DFT results

formula; space group; case; functional; remark; result
the gas-phase dissociation SiHFI → SiHI + F; -; -; PBE0-D3(BJ)//ωB97X-D3(BJ); not checked against measurements; BDE at 0 K 5.05 eV
bare C54-phase TiSi2(001); -; "Si atom (in H7NSi3; bonded to 3 H and N, and to Ti of the surface) of reacted trisilylamine (split into H8NSi3 (on Si and Ti) and H (on Si and Ti)), adsorbate coverage of 0.64 per nm²"; RPBE ΔSCF on r2SCAN+rVV10 geometries; "its lab check passed, but had no case like this; the thin slab distorts; the surface is metastable, as it has a lower form; other products may be lower"; "Si 2p3/2 core-level binding energy (CLBE, Fermi-level reference, aligned to one measured peak) 101.25 eV; E_B(Si 2p3/2) − E_B(substrate Si 2p3/2) 2.17 eV"
Hf(OMe)4 adsorbed on hydroxylated anatase TiO2(001), with 4.7 terminal OH per nm²; -; undissociated, 0.78 molecules/nm²; HSE06-D3//r2SCAN+rVV10; "not checked against measurements; the real surface's reconstruction is left out; counts from the monomer, though the vapour can be largely dimers"; adsorption energy (negative if bound) -2.53 eV
amorphous organosilicate dielectric (SiCOH) averaging 0.67 methyl groups per silicon atom (simulated as Si27C18O45H54); -; reaction Si-CH3 + H2O → Si-OH + CH4 of one molecule with one Si-CH3 bond, attack at the Si of one SiO3C1 unit, 1.84 Å bond picked for low final-state energy, leaving C attached to 3 H and 1 Si at 107°, 112° and 113° to this bond; PBE0-D3(BJ) on r2SCAN+rVV10 geometries; "not checked against measurements; the glass is a bond-switching model"; ΔE(free molecule + empty glass → pre-reaction complex) -0.16 eV
crystalline MgCl2; R-3m; etch reaction MgCl2(s) + 2 CO(g) → MgCl2(CO)2(g); HSE06-D3(BJ)//r2SCAN+rVV10; only r2SCAN+rVV10 has a lab check's verdict; overall reaction energy, normalised to the number of atoms removed 1.91 eV
w-GaN:Sb with Sb at 4.17% of cation sites; -; 0 GPa, Ga46Sb2N48 quasirandom supercell, single configuration, one polar domain; r2SCAN; not checked against measurements; "stress-form piezoelectric constant (e31) -0.32 C/m2; stress-form piezoelectric constant (e15) -0.23 C/m2; e31,f -0.37 C/m2"
vacancy-compensated La-doped Pca2₁ ZrO2, La on 12.5% of cation sites and vacancies on 3.12% of O sites; -; film orientation (001), biaxial strain 0%, alloy model: one Zr28La4O62 SQS, domain state: single, tensor axes: 1 = long axis, 3 = P direction from the fluorite reference; PBEsol; "not checked against measurements; the polar phase is strongly distorted"; "second-order elastic constant C44 62 GPa; second-order elastic constant C55 55 GPa; second-order elastic constant C66 73 GPa"
MeSO3H adsorbed on dried amorphous SiO2, with strained, exposed Si and 1.4 free OH per nm²; -; coverage 0.69 per nm², reacted: split into CH3SO3 (on Si) and H (on O), 1 O-H bond opened; HSE06-D3//r2SCAN+rVV10; "the same calculation in r2SCAN+rVV10 missed its lab check; one small patch, and a learned potential made the glass; the surface is metastable, as it has a lower form; other products may be lower"; reactive adsorption energy from the gas (negative if exothermic) -3.16 eV
hydroxylated monoclinic ZrO2(-111), with 4.5 bridging OH per nm²; -; reacted hexafluoroacetylacetone (enol) (split into C5HF6O2 (on Zr) and H (on O)), coverage 0.75 per nm²; r2SCAN on r2SCAN+rVV10 geometries; other products may be lower; change in vacuum level on adsorption (after minus before) -0.02 eV
3-layer stack of BN in Ab Bc Cb stacking; -; sites labeled bottom to top, uppercase for anions and lowercase for cations; r2SCAN+rVV10; -; a (fixed at the monolayer value) 2.498 Å
SiO2/Si(001) interface; -; Si dangling bond (backed by three Si, a model of the Pb1 centre) with added CH3 near the interface, Si side of interface 2, d = 0.7 Å; HSE06; "one site in one model; the site was built around H, so may be tight; a lower structure may be missing; not checked against measurements"; "CH3 binding energy (positive = bound) vs. the free radical, charge state 0 before and after 2.83 eV; binding energy (positive if bound) relative to a free CH3 radical (Fermi level at the VBM of Si) 2.83 eV; binding energy (positive if bound) relative to a free CH3 radical (Fermi level at mid-gap of Si) 2.83 eV; binding energy (positive if bound) relative to a free CH3 radical (Fermi level at the CBM of Si) 2.66 eV"
C (carbon); Fd-3m; point defect H_i, charge state q = 0, spin S = 1/2, defect density 1×10²⁰ cm⁻³; PBEsol (partly with r2SCAN force constants) + T-matrix and Boltzmann transport; "the same calculation in r2SCAN missed its lab check; leaves out scattering by the defect's spin or reorientation; from a small supercell, whose images affect the defect strongly"; "avg. phonon-defect relaxation rate 1/τ_def (f = 4 THz) 0.069 ns⁻¹; avg. phonon-defect relaxation rate 1/τ_def (f = 6 THz) 0.38 ns⁻¹; avg. phonon-defect relaxation rate 1/τ_def (f = 8 THz) 1.4 ns⁻¹; avg. phonon-defect relaxation rate 1/τ_def (f = 12 THz) 12 ns⁻¹; avg. phonon-defect relaxation rate 1/τ_def (f = 16 THz) 92 ns⁻¹; avg. phonon-defect relaxation rate 1/τ_def (f = 24 THz) 61 ns⁻¹"
gas-phase dissociation HfCl4(OMe2) → HfCl4 + Me2O; -; -; r2SCAN-D4//ωB97X-D3(BJ); not checked against measurements; BDE at 0 K 0.70 eV
gas-phase ion-pair formation e⁻ + CF2=CFCH=CH2 → CF2CFCHCH⁺ (rearranged) + H⁻ + e⁻; -; parent molecule: 1,1,2-trifluoro-1,3-butadiene; PBE0-D3(BJ)//ωB97X-D3(BJ); not checked against measurements; thermochemical threshold at 0 K 11.25 eV
diamond cubic Si; Fd-3m; interstitial Ta, charge +1, spin 1, about C3v symmetry, nucleus: Si with 4 Si at 2.33 to 2.46 Å and 1 Ta at 2.44 Å, 2.44 Å from the atom with the most spin; r2SCAN on HSE06 geometries; "the ground state is unsure; sensitive to the k-mesh; the isotropic part lacks core polarization"; "isotropic hyperfine constant a(²⁹Si) 9.50 MHz; anisotropic ²⁹Si hyperfine constant b (A∥ = a + 2b) 0.02 MHz"
(2×2) N-adatom reconstruction of GaN(0001) (otherwise H-covered); -; reaction Cl* + H* → HCl(g) (recombinative desorption) at an adatom and the nearest rest atom (N-H and Ga-Cl), surface supercell of 1.05 nm²; ωB97M-V//r2SCAN+rVV10; "r2SCAN+rVV10 missed its lab check on barriers; no saddle was found"; E_a 4.73 eV
gaseous CFI2; -; name: fluorodiiodomethyl radical; binary-encounter-Bethe (BEB) theory on Hartree-Fock orbitals with an ωB97M-V threshold; not checked against measurements; "total electron ionization cross section at 70 eV 12.2 Å²; total electron ionization cross section at 100 eV 11.5 Å²; total electron ionization cross section at 200 eV 8.78 Å²; total electron ionization cross section at 500 eV 5.03 Å²; total electron ionization cross section at 1000 eV 3.02 Å²"
Ti(cyclo[CCHCHCHCHCH])* → Ti* + cyclo[CCHCHCHCHCH]* on N/Ti-terminated TiN(100); -; -; r2SCAN+rVV10//rev-vdW-DF2; "the same calculation in rev-vdW-DF2 missed its lab check; no saddle was found on the path; the top lies below the separated reactants or products"; peak energy of the proposed reaction pathway with respect to the adsorbed reactant 1.70 eV
W (tungsten); Im-3m; substitutional Y on the W site at the maximum of the generalized stacking fault energy (GSFE) curve for 1/2[1-11] slip on the (110) plane; r2SCAN; not checked against measurements; "E_seg at the site nearest the fault plane, negative for binding -0.881 eV; Δγ per 1% of sites (dilute random solution estimate) -34.6 mJ/m²"
La_Hf–V_O complex at the 180° (100) domain wall in orthorhombic Pca2_1 HfO2; -; with the tetragonal pattern reversed and the polar layers in register, charge +1, defect at (0, 0, 0) and (0.25, -0.25, -0.25) of the non-polar parent's cell, 3-fold O site, one defect per 51 Å² of wall; r2SCAN+rVV10; "not checked against measurements; the wall slides freely from some places; the wall is held partway through a step, so it depends on the defects' spacing; uncorrected for its images' field, which can attract the wall"; binding energy between defect and domain wall, E_b > 0 for attraction 0.908 eV
Ni2Si (dinickel silicide); Pnma; (0 0 1) surface plane, outer planes as cut: Si/Ni/Ni/Si at depths of 0.0/0.6/1.3/1.9 Å, axes: 5.0 × 3.7 × 7.0 Å; optB88-vdW//rev-vdW-DF2; not checked against measurements; E_surf (at mid-range chemical potentials) 2.1 J/m^2
β-silicon nitride; P6_3/m; point defect Os_Si, overall spin moment 2 μB when the defect charge is +2, 1 μB when it is +1; r2SCAN; "the spin is unsure; one charge would lose its carrier to a band"; "ΔQ (+2/+1) 0.76 amu^½ Å; largest atomic displacement between the +2 and +1 charge states 0.04 Å"
the gas-phase dissociative ionization e⁻ + tmeda → CH2NMe2⁺ + CH2NMe2 + 2 e⁻; -; parent molecule: tetramethylethylenediamine; ωB97M-V//ωB97X-D3(BJ); -; thermochemical threshold at 0 K 8.48 eV
borosilicate glass with four B to 15 Si (modelled as Si30B8O72); -; reaction Si-O + H2O → Si-OH + H-O of one molecule with one Si-O bond, mean over 3 typical bonds; rev-vdW-DF2 on r2SCAN+rVV10 geometries; "barely checked against measurements; the glass is a bond-switching model; probably about 0.2 eV too low, to judge by coupled cluster on molecules; at some sites a higher saddle may lie on the way"; "transition-state energy relative to the gas-phase molecule and pristine glass 1.28 eV; ΔE‡ relative to the molecule's lowest minimum beside the bond 1.55 eV"